rev-vdW-DF2 run on TiNbSe4 [P-6m2] finished: formation energy = -0.96 eV/atom
PBE+D3(BJ) run on InAlTe3 [Cm] finished: formation energy = -0.27 eV/atom
PET-MAD-S 1.6 (machine-learned potential) run on ordered GeS0.2Te0.8 [I4/mmm] finished: formation energy = -0.01 eV/atom
MACE-MPA-0 (machine-learned potential) run on AlB2P2N [P3m1] (remark: doubtful: it relaxed to a cell whose proportions differ from the given one's by over 8%) finished: formation energy = -0.06 eV/atom
DFT (PBE) run on GeBiSbTe4 [I-4m2] finished: formation energy = -0.03 eV/atom
optB88-vdW run on ordered ReS1.5Se0.5 [P-6m2] finished: formation energy = -0.39 eV/atom
rev-vdW-DF2 run on PbBi4Te7 [P-3m1] finished: formation energy = -0.26 eV/atom [measured: formation enthalpy -223 kJ/mol]
RPBE run on BaCaTi2O6 [Imm2] (remark: doubtful: it includes the strain energy of another functional's geometry) finished: formation energy = -3.03 eV/atom
PET-OMAD-S (machine-learned potential) run on Tl2InSbS4 [P-42c] finished: formation energy = -0.21 eV/atom
DFT (PBEsol) run on GaAs [P6_3/mmc] finished: formation energy = -0.03 eV/atom [measured: GaAs (F-43m): formation enthalpy -17 kcal/mol (298 K)]
DFT (PBEsol) run on BaPbHf2O6 [Pmm2] finished: formation energy = -3.05 eV/atom
r2SCAN meta-GGA run on GeY2O4 [I4/mmm] finished: formation energy = -2.43 eV/atom